Calculated properties

Crystal, Symmetry, Case, Functional, Remark, Result
wurtzite AlN, P63mc, "interstitial C, charge +3, spin 1/2, about C3v symmetry, nucleus: Al with 3 N at 1.83 to 1.85 Å, 3.86 Å from the atom with the most spin, mean of 3 alike", r2SCAN on HSE06 geometries, "this charge is never the stable one; a lower, rearranged state exists; the isotropic part lacks core polarization", ²⁷Al isotropic hyperfine coupling constant 5.80 MHz; ²⁷Al dipolar hyperfine coupling b (A_∥ = a_iso + 2b) 1.05 MHz
HfNiP, Pnma, "r2SCAN structure, axes b < a < c", r2SCAN with spin–orbit coupling, -, mean Fermi velocity v_F 3.07 ×10⁵ m/s
amorphous Al2O3 film surface with an areal OH density of 7.2/nm², -, "tricarbonyl(trimethylenemethane)ruthenium adsorbed on a full inhibitor layer of butylphosphonic acid (bound by BuPO3H2 + OH* → PC4H10O3* + H2O; 5.4 per nm²), less one molecule per cell,, 1.11 nm² periodic slab, gas held at 10 Pa", transition-state theory on rev-vdW-DF2//r2SCAN+rVV10, not checked against measurements; one patch of a glass that a learned potential made; the reference layer relaxed to a lower form; the slab has a lower form; with estimated vibrations, "log10(equilibrium coverage) of the molecularly adsorbed species at 250 °C, as a fraction of sites and with reactions neglected -9.3"
otherwise H-terminated Si(001)-(2×1), -, "reaction GeH2* → Ge* + H2(g) (elimination from an adsorbed fragment; the group's H leaves with one of its own H atoms) bridging neighbouring atoms of two dimers in one row (Si and Si), slab model with a 2.36 nm² lateral cell", rev-vdW-DF2//r2SCAN+rVV10, not checked against measurements, energy of reaction to the separated products 0.46 eV; energy of reaction to the adsorbed products (desorption not included) 0.43 eV; E_des of the gaseous product 0.02 eV
gas-phase silyl group transfer between TiI4 and SiH4 producing Ti(SiH3)I3 and HI, -, -, ωB97X-D3(BJ), -, "bond length r(Ti–I) (reactant 1, reacting bond) 2.49 Å; MBO(Ti–I) for the reacting bond in the first reactant 1.33; Ti Hirshfeld charge (first reactant) 0.17 e; length of the reacting H–Si bond in the second reactant 1.48 Å; MBO of the reacting H–Si bond in reactant 2 0.96"
an O vacancy in amorphous In-Ga-Zn oxide (In:Ga:Zn = 1:3:2), -, "168-atom sample no. 6, Fermi level at the conduction band minimum, against ½O2", HISS, a learned potential made the glass; not checked against measurements, "E_f + E_m (lowest formation energy, long-range migration barrier), q = +2 5.53 eV"
β-trisilicon tetranitride, #176, "Va_N defect, N site, CN = 3 (Si), d_avg = 1.73 Å, M = 0 μB (q = +1), 1 μB (q = 0)", DFT-HSE06, -, ΔQ (+1/0) 2.36 amu^½ Å; largest single-atom relaxation between charge states +1 and 0 0.23 Å
dissociation of adsorbed AlClI2 into adsorbed AlI2 and Cl on the Al/Ir-terminated IrAl(110) surface, -, -, RPBE//rev-vdW-DF2, further bonds break past the saddle, barrier height from the adsorbed reactant to the transition state 0.78 eV; transition-state energy relative to the gas-phase reactant -1.21 eV
oxygen vacancy (V_O) in amorphous indium gallium zinc oxide with In:Ga:Zn = 1:3:6, -, "E_F at CBM, ½O2 as reference state, 154-atom structure no. 8", HISS, a learned potential made the glass; not checked against measurements, "E_f + E_m (lowest formation energy, long-range migration barrier), q = +2 4.75 eV"
polar orthorhombic (Pca21) Hf0.5Zr0.5O2 with Al on 6.25% of the cation sites and W on 3.12% of the cation sites, -, "stress-free, one quasi-random Zr15Hf14Al2WO64 cell", DFT-HSE06, not checked against measurements, computed electronic band gap (counting any defect levels) 4.24 eV
F⁻ production by DEA to gas-phase CH2F2 with CH2F as the neutral fragment, -, -, ωB97M-V//ωB97X-D3(BJ), not checked against measurements, thermodynamic threshold energy at 0 K 1.76 eV
I⁻ production by DEA to gas-phase CF2BrI with CF2Br as the neutral fragment, -, -, B2GP-PLYP-D3(BJ)//ωB97X-D3(BJ), not checked against measurements, thermodynamic threshold energy at 0 K -0.92 eV
"Sr/1T-SnS2 monolayer with one upper-face S monovacancy (one Sr atom, no substrate)", -, -, rev-vdW-DF2 on r2SCAN+rVV10 geometries, "not checked against measurements; a trap on the path costs more to leave; the highest hop lies on one face, not in the crossing", "top-to-bottom penetration barrier (E_b) from the as-landed adsorbed state 0.86 eV; penetration barrier from below, relative to the landing site 1.26 eV"
the Σ3 (11 11 -7)/(-1 -1 17)[1-10] asymmetric tilt grain boundary in fcc Al, -, -, DFT-PBEsol, the same calculation in r2SCAN missed its lab check; a lower structure may exist, grain boundary formation energy 0.387 J m⁻²
wurtzite CoO(0001) with 5.7 bridging OH per nm² (a model of cobalt's native oxide), -, "reaction OH* + EtOH → OEt* + H2O (EtOH = ethanol), 1.40 nm² cell", r2SCAN+rVV10, not checked against measurements, "reaction energy before product desorption, relative to the separated reactants -1.32 eV; ΔE_rxn (separated reactants → separated products) 0.38 eV; annealed-surface reaction energy, separated reactants to separated products -0.14 eV; product desorption energy 1.70 eV"
h-boron nitride, -, Rh_B defect, DD-RSH-CAM, -, minimum Rh–N interatomic distance in charge state -1 1.95 Å; off-center displacement of Rh (charge state -1) 1.26 Å; minimum Rh–N interatomic distance in charge state -2 2.06 Å; off-center displacement of Rh (charge state -2) 1.34 Å; minimum Rh–N interatomic distance in charge state -3 2.07 Å; off-center displacement of Rh (charge state -3) 1.03 Å